Calculated properties

Crystal  Symmetry  Method  Remark  Bulk over shear modulus  Longitudinal sound speed [km/s]  Transverse sound speed [km/s]  Mean sound speed [km/s]  Debye temperature [K]  Minimum lattice thermal conductivity [W/(m K)]
trigonal hafnium silicide (Hf10Si7)  P-31m  DFT (r2SCAN)  metallic, and in good metals electrons carry most of the heat  1.63  5.00  2.90  3.22  366  0.87
triclinic C11H11N3O4  P-1  r2SCAN+rVV10  -  2.05  4.21  2.29  2.55  371  1.2
hexagonal Rh6SrSiSb3  P-6m2  DFT (r2SCAN)  metallic, and in good metals electrons carry most of the heat  2.25  5.24  2.77  3.10  356  0.89
triclinic C2H5N3NaO4PS  P-1  r2SCAN+rVV10  -  2.91  4.28  2.08  2.33  312  0.94
orthorhombic intermetallic Sr3Ca4Au4  Immm  DFT (r2SCAN)  metallic, and in good metals electrons carry most of the heat  2.87  2.96  1.44  1.62  154  0.33
RhPd4Pt3  Pmm2  DFT (r2SCAN)  metallic, and in good metals electrons carry most of the heat  2.97  4.51  2.17  2.44  295  0.81
orthorhombic yttrium iridium oxide (Y3IrO)  Cmcm  DFT (r2SCAN)  metallic, and in good metals electrons carry most of the heat  2.52  4.51  2.30  2.57  281  0.68
tetragonal barium nickel arsenide (BaNi8As4)  I4/m  DFT (r2SCAN)  metallic, and in good metals electrons carry most of the heat  2.38  5.07  2.63  2.94  357  0.95